Computed values

formula & system & functional & result \\
\hline
pre-reaction complex of the gas-phase protolysis Rh(CH$_{3}$O)$_{2}$Cl + CH$_{3}$OH → Rh(CH$_{3}$O)$_{3}$ + HCl & in the singlet electronic state & ωB97X-D3(BJ) & Rh–Cl separation for the bond that undergoes scission in the reaction 2.23 Å; MBO of the Rh–Cl bond that breaks in the reaction 0.92; H–O separation for the bond that undergoes scission in the reaction 0.97 Å; MBO of the H–O bond that breaks in the reaction 0.92; distance between the Rh and O atoms that become bonded in the reaction 2.17 Å; Rh-O Mayer bond order (bond formed by the reaction) 0.33 \\
gas-phase ligand exchange Rh(acac)(cod) + Al(CH3)2Cl → Rh(cod)Cl + Al(acac)(CH3)2 & acac: acetylacetonate, cod: 1,5-cyclooctadiene & ωB97X-D3(BJ) & new Rh–Cl bond length in the first product 2.27 Å; Rh-Cl Mayer BO (bond formed, product 1) 0.83; q_Rh (Hirshfeld, product 1) 0.36 e; length of the newly formed Al–O bond in the second product 1.85 Å; Mayer bond order (MBO) of the newly formed Al–O bond in the second product 1.34; net charge on Al in the second product from Hirshfeld population analysis 0.50 e \\
post-reaction complex for the gas-phase ligand metathesis RhCl(CO)$_{2}$ + Ga(CH$_{3}$)$_{3}$ → Rh(CH$_{3}$)(CO)$_{2}$ + Ga(CH$_{3}$)$_{2}$Cl & in the singlet electronic state & ωB97X-D3(BJ) & Rh–Cl separation for the bond that undergoes scission in the reaction 2.42 Å; MBO of the Rh–Cl bond that breaks in the reaction 0.56; Ga–C separation for the bond that undergoes scission in the reaction 3.20 Å; MBO of the Ga–C bond that breaks in the reaction 0.03; distance between the Rh and C atoms that become bonded in the reaction 2.07 Å; Rh-C Mayer bond order (bond formed by the reaction) 0.92 \\